formula & symmetry & system & method & remark & result \\
\hline
C$_6$H$_8$N$_{10}$O$_{10}$ & P$\bar{1}$ & ε$_{biax}$ = +1.6% in the (010) plane & rVV10 & - & strain energy E$_s$ 0.576 meV/atom; ⟨σ$_∥$⟩ (tension positive) 0.609 GPa \\
PbHf$_3$O & Cmcm & ε$_{biax}$ = -2% in the (010) plane & DFT (PBEsol) & doubtful & strain energy E$_s$ 5.165 meV/atom \\
ordered Ga$_{0.6}$Al$_{0.4}$P$_{0.8}$Sb$_{0.2}$ & R3m & ε$_{biax}$ = -1.5% in the (11$\bar{2}$0) plane & SevenNet-0 (machine-learned potential) & - & strain energy E$_s$ 3.593 meV/atom; ⟨σ$_∥$⟩ (tension positive) -1.734 GPa \\
XeF4 & I4/m & +4.5% shear strain between [001] and [110] & r²SCAN+D3(BJ) & - & strain energy E$_s$ 0.538 meV/atom; stress in shear 0.249 GPa \\